First-principles data

## Ta$_{5}$Mo$_{4}$Fe (P4/mmm, tetragonal)
r2SCAN results
average volume per atom: 16.2 Å3/atom

## LiBaAgAs$_{2}$ (I$\bar{4}$m2, tetragonal)
r2SCAN results
average volume per atom: 22.8 Å3/atom